Simulation summary

Calculations on a Ga atom (neighbours O at 1.86, 1.92 and 2.05 Å; H at 1.71 Å; nearest metal Ga at 2.58 Å; 1.43 Å from the defect) at an O vacancy holding one H (charge -1; as H on metal; the missing O was bonded to 2 Ga and 1 Zn; nearest metals Ga at 1.4 Å, Ga at 1.6 Å, Zn at 1.7 Å, Zn at 3.2 Å and Zn at 3.3 Å) in amorphous Ga-Zn mixed oxide with a molar Ga-to-Zn ratio of 1:5 with HSE06 on r2SCAN geometries (remark: such values missed their lab check; a learned potential made the glass; it may ionize in a larger cell; metals trap two of the electrons, and in HSE06 such forms are almost never as stable as charge +1) yield a quadrupole coupling C_Q of ⁷¹Ga of 9.4 MHz and a field-gradient asymmetry η of 0.80.
Calculations on a Ga atom (bonded to 4 O at 1.81 to 1.89 Å) (the higher in coupling of 2 such) in a-In–Ga–Zn–O with cation ratio In:Ga:Zn = 1:4:1 (defect-free, quenched sample 8) with r2SCAN (remark: such values missed their lab check; a learned potential made the glass) yield a quadrupole coupling C_Q of ⁷¹Ga of -16.6 MHz and a field-gradient asymmetry η of 0.34.